compound & symmetry & system & theory & substitution energy E_sub [eV] \\
\hline
Nb5Te4 & I4/m & Na_Nb (12-fold site), substituted fraction x = 1/15 & r2SCAN+SOC & 2.02 \\